{"formula": "Si diffusion along the coincidence interface of Cu(111) with N-terminated TiN(111)", "case": "matched at 4:3 surface cells, rotated by 30°, TiN strained by -2.4% and -2.4%", "xc": "r²SCAN", "remark": "this method missed its lab check; an idealized interface", "E_m of the substitutional Si–Cu vacancy pair along [1̄01] [eV]": 0.85, "E_m of the substitutional Si–Cu vacancy pair along [12̄1] [eV]": 0.85}